Calculated properties

compound; theory; remark; reaction energy without zero-point or thermal corrections [eV]; ΔG at 200 °C with each gas at 1 bar [eV]; ΔG at 300 °C with each gas at 1 bar [eV]; ΔG at 400 °C with each gas at 1 bar [eV]
gas-to-solid reaction forming one Ru(s) from RuF₅(g) and 5/3 NH₃(g), with 5/6 N₂(g) and 5 HF(g) as by-products; r²SCAN+rVV10//rev-vdW-DF2; this method missed its lab check, putting depositions too far uphill; -2.39; -4.48; -4.87; -5.27
reaction RhCp(CO)2(g) + 17/6 H2(g) → Rh(s) + 2/3 CpH(g) + 2 CO(g) + 5/3 CH4(g); optB88-vdW//rev-vdW-DF2; this method missed its lab check, putting depositions too far uphill; -0.73; -0.94; -1.05; -1.15
reaction 2 MoOCl4(g) + 3/2 Si2H6(g) → Mo(s) + MoO2Cl2(g) + 3 SiCl2(g) + 9/2 H2(g); rev-vdW-DF2; this method missed its lab check, putting depositions too far uphill; 0.32; -3.15; -3.81; -4.47
reaction IrCp(CO)2(g) + 23/4 O2(g) → Ir(s) + 5 CO2(g) + 2 CO(g) + H2(g) + 3/2 H2O(g); optB88-vdW//rev-vdW-DF2; this method missed its lab check, putting depositions too far uphill; -22.93; -24.62; -24.96; -25.29
reaction Ti(CH3)2Cp2(g) + 2 SiCl4(g) + 8 H2(g) → TiSi2(s) + 6 C2H4(g) + 8 HCl(g); RPBE//rev-vdW-DF2; this method missed its lab check, putting depositions too far uphill; 5.16; 2.56; 1.92; 1.30